DFT results

TASK gives Cd2ZnS2Te (P3m1) an orientationally averaged effective hole mass (harmonic average) of 0.364 m₀.